Computed values

Formula & Space group & Case & Theory & Result \\
\hline
In₂Al₂NP₃ & P3m1 & neutral indium vacancy (V_{In}) (next to 3 N and 1 P), relative to the pure elements, supercell of 32 atoms & GGA-PBEsol & energy of formation 4.44 eV \\
Zr₄TaC₄ & I4/m & (100) surface plane, 10.9 Å slab & r²SCAN & specific surface energy 2.36 J/m2 \\